{"compound": "CHCO* → CHC* + O* on Rh(111) precovered with 6.0 O/nm²", "system": "supercell area of 1.01 nm²", "method": "rev-vdW-DF2", "remark": "the barrier may be too high, as the path starts above the reactants' lowest state; the layer rearranges into a higher form than its reference, and a lower one may exist", "C-O bond length in the transition state (breaking bond) [Å]": 1.99, "ν‡ (magnitude of the imaginary frequency, fixed slab) [1/cm]": 426, "net Bader charge of the adsorbate at the transition state [e]": -0.83, "ZPE(TS) − ZPE(reactant state) [eV]": -0.07}
{"compound": "splitting of COOH* into CO* + OH* on the mixed aluminum/iridium-terminated IrAl(110) surface", "method": "rev-vdW-DF2", "C-O bond length in the transition state (breaking bond) [Å]": 1.57, "ν‡ (magnitude of the imaginary frequency, fixed slab) [1/cm]": 151, "net Bader charge of the adsorbate at the transition state [e]": -0.75, "ZPE(TS) − ZPE(reactant state) [eV]": -0.07}
{"compound": "decomposition of surface-bound CH2CO to surface-bound CH2C and oxygen adatom on Cu(111)", "method": "rev-vdW-DF2", "C-O bond length in the transition state (breaking bond) [Å]": 1.99, "ν‡ (magnitude of the imaginary frequency, fixed slab) [1/cm]": 398, "net Bader charge of the adsorbate at the transition state [e]": -1.05, "ZPE(TS) − ZPE(reactant state) [eV]": -0.06}
{"compound": "reaction CH3C(CH2)CHC(CH3)CH2O* → dmpd* + O* on Ru(10-11)", "system": "dmpd: 2,4-dimethylpentadienyl", "method": "rev-vdW-DF2", "C-O bond length in the transition state (breaking bond) [Å]": 1.85, "ν‡ (magnitude of the imaginary frequency, fixed slab) [1/cm]": 418, "net Bader charge of the adsorbate at the transition state [e]": -1.02, "ZPE(TS) − ZPE(reactant state) [eV]": -0.05}
{"compound": "the reaction acac* → CH3CCHC(CH3)O* + O* on Si-terminated CoSi2(111)", "system": "acac: acetylacetonate", "method": "rev-vdW-DF2", "C-O bond length in the transition state (breaking bond) [Å]": 1.98, "ν‡ (magnitude of the imaginary frequency, fixed slab) [1/cm]": 241, "net Bader charge of the adsorbate at the transition state [e]": -2.17, "ZPE(TS) − ZPE(reactant state) [eV]": -0.03}
{"compound": "CH3OH* → CH3* + OH* on W(110)", "method": "rev-vdW-DF2", "remark": "a structure isn't fully relaxed", "C-O bond length in the transition state (breaking bond) [Å]": 2.17, "ν‡ (magnitude of the imaginary frequency, fixed slab) [1/cm]": 362, "net Bader charge of the adsorbate at the transition state [e]": -0.46, "ZPE(TS) − ZPE(reactant state) [eV]": -0.17}
{"compound": "decomposition of surface-bound CH3CCHC(C)O to surface-bound CH3CCHCC and oxygen adatom on Mo(321)", "method": "rev-vdW-DF2", "C-O bond length in the transition state (breaking bond) [Å]": 1.90, "ν‡ (magnitude of the imaginary frequency, fixed slab) [1/cm]": 434, "net Bader charge of the adsorbate at the transition state [e]": -2.57, "ZPE(TS) − ZPE(reactant state) [eV]": -0.06}
{"compound": "dissociation of CH3O* into CH3* and O* on N-terminated ε-TaN(10-11)", "method": "rev-vdW-DF2", "C-O bond length in the transition state (breaking bond) [Å]": 1.88, "ν‡ (magnitude of the imaginary frequency, fixed slab) [1/cm]": 624, "net Bader charge of the adsorbate at the transition state [e]": -0.91, "ZPE(TS) − ZPE(reactant state) [eV]": -0.12}
{"compound": "*CH3CCHC(CH3)O → *CH3CCHCCH3 + *O on theta-CuAl2(001) (Al-terminated)", "method": "rev-vdW-DF2", "C-O bond length in the transition state (breaking bond) [Å]": 2.04, "ν‡ (magnitude of the imaginary frequency, fixed slab) [1/cm]": 206, "net Bader charge of the adsorbate at the transition state [e]": -2.59, "ZPE(TS) − ZPE(reactant state) [eV]": -0.06}
{"compound": "decomposition of surface-bound CCO to surface-bound C2 and oxygen adatom on Co(0001)", "method": "rev-vdW-DF2", "C-O bond length in the transition state (breaking bond) [Å]": 1.77, "ν‡ (magnitude of the imaginary frequency, fixed slab) [1/cm]": 495, "net Bader charge of the adsorbate at the transition state [e]": -1.48, "ZPE(TS) − ZPE(reactant state) [eV]": -0.09}
{"compound": "splitting of CHOH* into CH* + OH* on the mixed aluminum/cobalt-terminated CoAl(110) surface", "method": "rev-vdW-DF2", "C-O bond length in the transition state (breaking bond) [Å]": 1.79, "ν‡ (magnitude of the imaginary frequency, fixed slab) [1/cm]": 256, "net Bader charge of the adsorbate at the transition state [e]": -0.99, "ZPE(TS) − ZPE(reactant state) [eV]": -0.04}
{"compound": "decomposition of surface-bound CCO to surface-bound C2 and oxygen adatom on Pt(111)", "method": "rev-vdW-DF2", "C-O bond length in the transition state (breaking bond) [Å]": 2.03, "ν‡ (magnitude of the imaginary frequency, fixed slab) [1/cm]": 338, "net Bader charge of the adsorbate at the transition state [e]": -0.97, "ZPE(TS) − ZPE(reactant state) [eV]": -0.11}
{"compound": "CH3C(CH)O(a) → CH3CCH(a) + O(a) on RhAl(110)-Al/Rh", "method": "rev-vdW-DF2", "C-O bond length in the transition state (breaking bond) [Å]": 1.94, "ν‡ (magnitude of the imaginary frequency, fixed slab) [1/cm]": 396, "net Bader charge of the adsorbate at the transition state [e]": -1.57, "ZPE(TS) − ZPE(reactant state) [eV]": -0.09}
{"compound": "reaction CO* → C* + O* on Al/Ni-terminated NiAl(110) precovered with 8.5 CO per nm²", "system": "supercell area of 0.94 nm²", "method": "rev-vdW-DF2", "remark": "the barrier may be too high, as the path starts above the reactants' lowest state; the saddle has no imaginary mode on a rigid slab; the surface itself rearranges; the saddle is mainly another motion than the bond's breaking", "C-O bond length in the transition state (breaking bond) [Å]": 1.47, "net Bader charge of the adsorbate at the transition state [e]": -1.90, "ZPE(TS) − ZPE(reactant state) [eV]": -0.04}
{"compound": "loss of one O atom from adsorbed CH3O to the surface, forming CH3* and O*, on Al-terminated Al3Ta(110)", "method": "rev-vdW-DF2", "remark": "a structure isn't fully relaxed", "C-O bond length in the transition state (breaking bond) [Å]": 2.21, "ν‡ (magnitude of the imaginary frequency, fixed slab) [1/cm]": 340, "net Bader charge of the adsorbate at the transition state [e]": -1.53, "ZPE(TS) − ZPE(reactant state) [eV]": -0.14}
{"compound": "HCOOH* → HCO* + OH* on Ir(211)", "method": "rev-vdW-DF2", "C-O bond length in the transition state (breaking bond) [Å]": 1.90, "ν‡ (magnitude of the imaginary frequency, fixed slab) [1/cm]": 285, "net Bader charge of the adsorbate at the transition state [e]": -0.58, "ZPE(TS) − ZPE(reactant state) [eV]": -0.05}
{"compound": "the reaction CHOH* → CH* + OH* on Al-terminated RuAl(100)", "method": "rev-vdW-DF2", "C-O bond length in the transition state (breaking bond) [Å]": 1.83, "ν‡ (magnitude of the imaginary frequency, fixed slab) [1/cm]": 281, "net Bader charge of the adsorbate at the transition state [e]": -1.57, "ZPE(TS) − ZPE(reactant state) [eV]": -0.04}